rev-vdW-DF2//r2SCAN+rVV10 predicts that H2 adsorbed on TiN(111), with a full layer of O in the places of the next N, and H on one O in three, carrying the product of O-H* + MoOF4 → O-MoOF3* + HF (0.93 nm² cell) (remark: not checked against measurements) has a molecular ΔE_ads (negative for binding) of -0.11 eV.
r2SCAN+rVV10 predicts that HfCl4 adsorbed on a full inhibitor layer of butanethiol (bound by BuSH + OH* → C4H9S* + H2O; 3.8 per nm²), less one molecule per cell, on surface-hydroxylated (1̄11)-oriented monoclinic HfO₂ carrying 2.3 terminally bound and 2.3 bridged OH per nm² (in-plane cell area 1.31 nm²) (remark: not checked against measurements) has a molecular ΔE_ads (negative for binding) of -2.05 eV.